Computed values

Crystal & Space group & System & Functional & Remark & Result \\
\hline
cubic TiPd$_{2}$In & Fm$\bar{3}$m, cubic & - & rVV10 & without LO-TO splitting & highest zone-center phonon frequency 175 cm⁻¹ \\
trigonal Sr$_{3}$S$_{2}$Te & P$\bar{3}$m1, trigonal & constrained to the Ba$_{3}$S$_{2}$Te lattice & HSE06 & - & computed band gap 2.7 eV \\
rhombohedral ZrV$_{2}$C$_{2}$ & R$\bar{3}$m, rhombohedral & - & PBEsol & - & elastic constant C33 408.7 GPa; elastic constant C44 77.96 GPa; Poisson's ratio (Hill average) 0.283; longitudinal speed of sound in a polycrystal 7.645 km/s; transverse speed of sound in a polycrystal 4.206 km/s; elastic Debye temperature 617.3 K \\
orthorhombic MoNbNi & Ima2, orthorhombic & - & SevenNet-0 (machine-learned potential) & - & formation energy -0.2 eV per atom \\
tetragonal PdAuAgCu & I$\bar{4}$m2, tetragonal & - & optPBE-vdW & - & formation energy -0.1 eV per atom \\
rhombohedral FeRu$_{2}$In & R$\bar{3}$m, rhombohedral & - & r2SCAN & - & volume 15 Å³ per atom \\
SiGe5P8 & Cc & - & PET-MAD-S 1.6 (machine-learned potential) & - & transverse speed of sound in a polycrystal 2.940 km/s; elastic Debye temperature 346.8 K \\
trigonal In$_{3}$AlN$_{3}$Sb & P3m1, trigonal & - & PET-OMat-S (machine-learned potential) & - & bulk modulus 81 GPa \\